Calculated properties

| compound | symmetry | system | method | remark | result |
|---|---|---|---|---|---|
| ZrSi2 | Cmcm, no. 63 | freestanding 0.73-nm-thick (001)-oriented thin film, 4 atomic layers thick, [100] transport direction, T = 300 K | PBEsol on rescaled r2SCAN geometries | not checked against measurements | conductance per unit width in the ballistic limit 3.80 G₀/nm; specific ballistic conductance Gb/A 0.405 ×10¹⁵ S/m²; specific ballistic conductance (G/A) divided by its bulk value 1.19; conductivity ratio σ/σ_bulk assuming equal, constant relaxation times 0.879 |
| HfN | Fm-3m, no. 225 | freestanding 1.17-nm-thick (111)-oriented thin film, 9 atomic planes, both outermost planes Hf, [10-1] transport at 300 K | PBEsol on rescaled r2SCAN geometries | not checked against measurements; functionals differ widely on its moments; another spin state competes | width-normalised ballistic conductance for a chemical potential shift of -0.2 eV 11.5 G₀/nm; width-normalised ballistic conductance for a chemical potential shift of -0.1 eV 12.9 G₀/nm; width-normalised ballistic conductance for a chemical potential shift of +0.1 eV 12.6 G₀/nm; width-normalised ballistic conductance for a chemical potential shift of +0.2 eV 11.3 G₀/nm |
| NbAs | I4_1md, no. 109 | freestanding 0.68-nm-thick (112)-oriented thin film, [11-1] transport at 300 K, asymmetrically terminated film of 6 atomic planes, Nb-terminated top side decorated with ordered H adatoms at an areal density of 3.2 nm⁻² | PBEsol on rescaled r2SCAN geometries | not checked against measurements; functionals differ widely on its moments | conductance per unit width in the ballistic limit 3.04 G₀/nm; specific ballistic conductance Gb/A 0.350 ×10¹⁵ S/m²; specific ballistic conductance (G/A) divided by its bulk value 10.7; conductivity ratio σ/σ_bulk assuming equal, constant relaxation times 5.26; relative contribution of the majority spin channel to the total ballistic conductance 52 %; G_bal/G_bal,clean along the same crystal direction 0.834 |
| MoSi2 | I4/mmm | free-standing 1.19 nm thick (101) film, 12 atomic layers, both faces Si-terminated and cut 0.99 Å above the next Mo layer, with 7.4 Cl atoms/nm² adsorbed in an ordered layer on the top face, 300 K, current along [010] | RPBE on rescaled r2SCAN geometries | not checked against measurements; the adsorbed atoms are so close that they probably repel and overlap | width-normalised ballistic conductance for a chemical potential shift of -0.2 eV 5.76 G₀/nm; width-normalised ballistic conductance for a chemical potential shift of -0.1 eV 5.27 G₀/nm; width-normalised ballistic conductance for a chemical potential shift of +0.1 eV 3.88 G₀/nm; width-normalised ballistic conductance for a chemical potential shift of +0.2 eV 3.44 G₀/nm |
| W2N | I41/amd | free-standing 0.43 nm thick (100) film, 2 atomic layers, 300 K, current along [001] | PBEsol + non-self-consistent spin-orbit coupling on rescaled r2SCAN geometries | not checked against measurements | conductance per unit width in the ballistic limit 3.57 G₀/nm; specific ballistic conductance Gb/A 0.646 ×10¹⁵ S/m²; specific ballistic conductance (G/A) divided by its bulk value 0.913; conductivity ratio σ/σ_bulk assuming equal, constant relaxation times 0.642 |
| Rh | Fm-3m, no. 225 | freestanding 2.96-nm-thick (110)-oriented thin film, 22 atomic layers thick, [001] transport direction, T = 300 K | PBEsol on rescaled r2SCAN geometries | not checked against measurements; functionals differ widely on its moments | width-normalised ballistic conductance for a chemical potential shift of -0.2 eV 49.6 G₀/nm; width-normalised ballistic conductance for a chemical potential shift of -0.1 eV 53.5 G₀/nm; width-normalised ballistic conductance for a chemical potential shift of +0.1 eV 62.6 G₀/nm; width-normalised ballistic conductance for a chemical potential shift of +0.2 eV 69.4 G₀/nm |
| Al3Pd2 | P-3m1, no. 164 | freestanding 0.84-nm-thick (11-20)-oriented thin film, 4 atomic layers thick, [1-100] transport direction, T = 300 K | RPBE on rescaled r2SCAN geometries | not checked against measurements | conductance per unit width in the ballistic limit 6.54 G₀/nm; specific ballistic conductance Gb/A 0.592 ×10¹⁵ S/m²; specific ballistic conductance (G/A) divided by its bulk value 1.06; conductivity ratio σ/σ_bulk assuming equal, constant relaxation times 0.694 |
| TaSi2 | P6_222, no. 180 | freestanding 0.87-nm-thick (0001)-oriented thin film, 4 atomic layers thick, [10-10] transport direction, T = 300 K | RPBE on rescaled r2SCAN geometries | not checked against measurements | width-normalised ballistic conductance for a chemical potential shift of -0.2 eV 6.14 G₀/nm; width-normalised ballistic conductance for a chemical potential shift of -0.1 eV 6.22 G₀/nm; width-normalised ballistic conductance for a chemical potential shift of +0.1 eV 6.56 G₀/nm; width-normalised ballistic conductance for a chemical potential shift of +0.2 eV 6.38 G₀/nm |
| TiAl3 | I4/mmm, no. 139 | freestanding 1.37-nm-thick (112)-oriented thin film, D0₂₂ structure, 6 atomic layers, 300 K, current along [1-10] | RPBE on rescaled r2SCAN geometries | not checked against measurements; functionals differ widely on its moments | conductance per unit width in the ballistic limit 6.46 G₀/nm; specific ballistic conductance Gb/A 0.360 ×10¹⁵ S/m²; specific ballistic conductance (G/A) divided by its bulk value 0.753; conductivity ratio σ/σ_bulk assuming equal, constant relaxation times 0.362 |
| TaC | Fm-3m, no. 225 | freestanding 0.45-nm-thick (100)-oriented thin film, 2 atomic layers thick, [001] transport direction, T = 300 K | r2SCAN meta-GGA | not checked against measurements | conductance per unit width in the ballistic limit 5.63 G₀/nm; specific ballistic conductance Gb/A 0.976 ×10¹⁵ S/m²; specific ballistic conductance (G/A) divided by its bulk value 1.04; conductivity ratio σ/σ_bulk assuming equal, constant relaxation times 0.811 |
| Al2Cu | I4/mcm, no. 140 | freestanding 1.12-nm-thick (101)-oriented thin film, 18 atomic planes, both sides ending in Al 0.34 Å above the adjacent Cu plane as cut, ordered Cl overlayer adsorbed on the upper side at 4.3 atoms nm⁻², current in the [010] direction at 300 K | PBEsol on rescaled r2SCAN geometries | not checked against measurements | conductance per unit width in the ballistic limit 7.04 G₀/nm; specific ballistic conductance Gb/A 0.485 ×10¹⁵ S/m²; specific ballistic conductance (G/A) divided by its bulk value 0.508; conductivity ratio σ/σ_bulk assuming equal, constant relaxation times 0.293 |
| Al3Sc | Pm-3m | free-standing 1.3 nm thick (110) film, 9 atomic layers, both faces Al-terminated, with 4.2 O atoms/nm² adsorbed in an ordered layer on the top face, 300 K, current along [1-10] | r2SCAN meta-GGA | not checked against measurements | width-normalised ballistic conductance for a chemical potential shift of -0.2 eV 5.26 G₀/nm; width-normalised ballistic conductance for a chemical potential shift of -0.1 eV 5.94 G₀/nm; width-normalised ballistic conductance for a chemical potential shift of +0.1 eV 5.36 G₀/nm; width-normalised ballistic conductance for a chemical potential shift of +0.2 eV 4.82 G₀/nm |
| OsAl | Pm-3m | free-standing 0.75 nm thick (100) film, 5 atomic layers, both faces Al-terminated, 300 K, current along [010] | PBEsol + non-self-consistent spin-orbit coupling on rescaled r2SCAN geometries | not checked against measurements | width-normalised ballistic conductance for a chemical potential shift of -0.2 eV 7.51 G₀/nm; width-normalised ballistic conductance for a chemical potential shift of -0.1 eV 6.28 G₀/nm; width-normalised ballistic conductance for a chemical potential shift of +0.1 eV 5.22 G₀/nm; width-normalised ballistic conductance for a chemical potential shift of +0.2 eV 4.62 G₀/nm |
| Pt2Al3 | P-3m1 | free-standing 1.04 nm thick (0001) film, 10 atomic layers, both faces Al-terminated and cut 0.97 Å above the next Pt layer, 300 K, current along [1-100] | r2SCAN meta-GGA | not checked against measurements | conductance per unit width in the ballistic limit 6.11 G₀/nm; specific ballistic conductance Gb/A 0.456 ×10¹⁵ S/m²; specific ballistic conductance (G/A) divided by its bulk value 0.945; conductivity ratio σ/σ_bulk assuming equal, constant relaxation times 0.934 |
| TiSi2 | Fddd, no. 70 | freestanding 1.24-nm-thick (010)-oriented thin film, 18-atomic-layer slab, a shortest and c longest, Si termination on both sides, each cut 0.72 Å above the next Ti plane, ordered H overlayer adsorbed on the top side at a coverage of 4.9 atoms nm⁻², T = 300 K, I ∥ [100] | r2SCAN meta-GGA | not checked against measurements | conductance per unit width in the ballistic limit 8.09 G₀/nm; specific ballistic conductance Gb/A 0.507 ×10¹⁵ S/m²; specific ballistic conductance (G/A) divided by its bulk value 0.758; conductivity ratio σ/σ_bulk assuming equal, constant relaxation times 0.497; G_bal/G_bal,clean along the same crystal direction 0.876 |
| Os | P6_3/mmc, no. 194 | freestanding 1.08-nm-thick (0001)-oriented thin film, thickness: 5 atomic layers, top-side adsorbate: ordered Cl at 7.7 atoms/nm², temperature: 300 K, transport direction: [11-20] | PBEsol on rescaled r2SCAN geometries | not checked against measurements; the adsorbed atoms are so close that they probably repel and overlap | conductance per unit width in the ballistic limit 15.1 G₀/nm; specific ballistic conductance Gb/A 1.09 ×10¹⁵ S/m²; specific ballistic conductance (G/A) divided by its bulk value 0.915; conductivity ratio σ/σ_bulk assuming equal, constant relaxation times 0.630; G_bal/G_bal,clean along the same crystal direction 0.681 |
| Pt2Si | I4/mmm | free-standing 1.22 nm thick (112) film, 6 atomic layers, 300 K, current along [11-1] | RPBE on rescaled r2SCAN geometries | not checked against measurements | conductance per unit width in the ballistic limit 8.09 G₀/nm; specific ballistic conductance Gb/A 0.507 ×10¹⁵ S/m²; specific ballistic conductance (G/A) divided by its bulk value 0.646; conductivity ratio σ/σ_bulk assuming equal, constant relaxation times 0.534 |
| CoSi2 | Fm-3m, no. 225 | freestanding 1.13-nm-thick (110)-oriented thin film, thickness: 6 atomic layers, top-side adsorbate: ordered Cl at 5 atoms/nm², temperature: 300 K, transport direction: [001] | r2SCAN meta-GGA | not checked against measurements | conductance per unit width in the ballistic limit 4.83 G₀/nm; specific ballistic conductance Gb/A 0.332 ×10¹⁵ S/m²; specific ballistic conductance (G/A) divided by its bulk value 0.419; conductivity ratio σ/σ_bulk assuming equal, constant relaxation times 0.186; G_bal/G_bal,clean along the same crystal direction 0.884 |
| HfSi2 | Cmcm, no. 63 | freestanding 1.89-nm-thick (110)-oriented thin film, 32 atomic layers, symmetric Si termination, as-cut d12 = 0.38 Å to the subsurface Si layer, T = 300 K, I ∥ [1-10] | PBEsol + non-self-consistent spin-orbit coupling on rescaled r2SCAN geometries | not checked against measurements | conductance per unit width in the ballistic limit 3.89 G₀/nm; specific ballistic conductance Gb/A 0.160 ×10¹⁵ S/m²; specific ballistic conductance (G/A) divided by its bulk value 0.632; conductivity ratio σ/σ_bulk assuming equal, constant relaxation times 0.352 |
| NiSi | Pnma, no. 62 | freestanding 1.28-nm-thick (100)-oriented thin film, 20 atomic planes, both sides ending in Si 0.87 Å above the adjacent Ni plane as cut, ordered N overlayer adsorbed on the upper side at 5.4 atoms nm⁻², current in the [010] direction at 300 K | RPBE on rescaled r2SCAN geometries | not checked against measurements; partly reconstructed from the ideal cut; functionals differ widely on its moments | conductance per unit width in the ballistic limit 8.54 G₀/nm; specific ballistic conductance Gb/A 0.509 ×10¹⁵ S/m²; specific ballistic conductance (G/A) divided by its bulk value 0.904; conductivity ratio σ/σ_bulk assuming equal, constant relaxation times 0.468; G_bal/G_bal,clean along the same crystal direction 0.986 |
| Au | Fm-3m, no. 225 | freestanding 1.19-nm-thick (111)-oriented thin film, thickness: 5 atomic layers, top-side adsorbate: ordered O at 6.8 atoms/nm², temperature: 300 K, transport direction: [1-21] | r2SCAN meta-GGA | not checked against measurements; partly reconstructed from the ideal cut; the adsorbed layer is unstable against desorbing as molecules | conductance per unit width in the ballistic limit 9.55 G₀/nm; specific ballistic conductance Gb/A 0.621 ×10¹⁵ S/m²; specific ballistic conductance (G/A) divided by its bulk value 0.717; conductivity ratio σ/σ_bulk assuming equal, constant relaxation times 0.564; G_bal/G_bal,clean along the same crystal direction 0.720 |
| Al3Ru2 | I4/mmm, no. 139 | freestanding 0.65-nm-thick (110)-oriented thin film, 3 atomic layers thick, [1-10] transport direction, T = 300 K | RPBE on rescaled r2SCAN geometries | not checked against measurements | width-normalised ballistic conductance for a chemical potential shift of -0.2 eV 5.23 G₀/nm; width-normalised ballistic conductance for a chemical potential shift of -0.1 eV 5.82 G₀/nm; width-normalised ballistic conductance for a chemical potential shift of +0.1 eV 4.92 G₀/nm; width-normalised ballistic conductance for a chemical potential shift of +0.2 eV 5.21 G₀/nm |
| AlRu | Pm-3m, no. 221 | freestanding 4.01-nm-thick (110)-oriented thin film, 19 atomic layers thick, [1-10] transport direction, T = 300 K | PBEsol on rescaled r2SCAN geometries | not checked against measurements; a slightly lower magnetic state may exist | width-normalised ballistic conductance for a chemical potential shift of -0.2 eV 53.8 G₀/nm; width-normalised ballistic conductance for a chemical potential shift of -0.1 eV 52.4 G₀/nm; width-normalised ballistic conductance for a chemical potential shift of +0.1 eV 46.1 G₀/nm; width-normalised ballistic conductance for a chemical potential shift of +0.2 eV 39.5 G₀/nm |
| Al2Sc | Fd-3m | free-standing 1.69 nm thick (110) film, 13 atomic layers, both faces Al-terminated, 300 K, current along [1-10] | r2SCAN meta-GGA | not checked against measurements | conductance per unit width in the ballistic limit 9.29 G₀/nm; specific ballistic conductance Gb/A 0.425 ×10¹⁵ S/m²; specific ballistic conductance (G/A) divided by its bulk value 0.782; conductivity ratio σ/σ_bulk assuming equal, constant relaxation times 0.627 |